* AcFI₂, substitutional Te on the I site in a sheet, 1 out of 18: HISS electron affinity χ 5.48 eV
* Pd₆Sc₃Lu₂Y in Immm: r2SCAN meta-GGA volume 19.2 Å³ per atom